Computed values

crystal  space group  system  functional  remark  result
rutile niobium dioxide  -  -  r2SCAN  -  DOS near E_F (about ±0.2 eV) 0.455 states/eV per atom
α-Ti  P63/mmc  +1.2% biaxial strain in the (10-10) plane  r2SCAN  -  lowest optical phonon frequency at Γ (imaginary shown as negative) 144.0 cm-1
Cl2Na  C2/m, no. 12  -  PBEsol  without LO-TO splitting  highest phonon wavenumber at q = 0 (without LO–TO splitting) 405 cm-1
BaIr2Ni  R-3m  -  MACE-MPA-0 (machine-learned potential)  -  average volume per atom 23.5 Å³ per atom